Simulation summary

According to r2SCAN+rVV10, rhombohedral Bi$_{3}$Se$_{4}$ (0001) on PbFCl-type BaHBr (001) (remark: this method failed a lab check: work of separation) has a work of separation of 0.193 J m⁻².
At the r2SCAN+rVV10 level, BaNiO₃(112̄0) (P6₃/mmc) on top of SrS(100) (Fm3̄m) shows a work of separation of 0.785 J m⁻², a shortest distance across the interface of 2.52 Å and a dipole potential step across the interface of 0.0909 eV.